tetragonal Ti2Nb2CN3 (110) (P4mm, No. 99) (film thickness 4.3 Å) was studied in r2SCAN+rVV10, where its E_surf equals 1.72 J m⁻². tetragonal BaAgCuSb2 (100) (P4/nmm, No. 129) (film thickness 4.7 Å) was studied in GGA-PBEsol, where its E_surf equals 0.65 J m⁻². The (001) surface of CdGa2GeO6 (C2/c) (10.5 Å film) was studied in MACE-MPA-0+D3(BJ) (machine-learned potential), where its E_surf equals 1.10 J m⁻². Within PET-OMAD-S (machine-learned potential), tetragonal Nb8W (110) (I4/mmm, No. 139) (film thickness 20.8 Å) is found to have an E_surf of 2.15 J m⁻². Within BLYP, trigonal BaPdSbO6 (11-20) (P312, No. 149) (film thickness 5.3 Å) (remark: doubtful: it includes the strain energy of another functional's geometry) is found to have an E_surf of 0.80 J m⁻². orthorhombic SnPtO4 (100) (Cmmm, No. 65) (film thickness 9.8 Å) was studied in GGA-PBEsol, where its E_surf equals 1.55 J m⁻². Within GGA-PBEsol, tetragonal Y5Sc4In4 (101) (I4/m, No. 87) (film thickness 8.8 Å) is found to have an E_surf of 1.29 J m⁻². Within r2SCAN+rVV10, orthorhombic CoCrAs2 (100) (Pmn2_1, No. 31) (film thickness 3.5 Å) (remark: doubtful: it includes the strain energy of another functional's geometry) is found to have an E_surf of 1.11 J m⁻².